Calculated properties

When CoIrPt4 (space group C2/m) is calculated with r2SCAN meta-GGA, the net spin moment is 0.61 μB/atom.